Computed values

r2SCAN+D3(BJ) predicts that a neutral O vacancy (site 5 of 7) in MgZn6O7 (R3m) (42-atom cell, from the pure elements) has an E_f of 4.16 eV.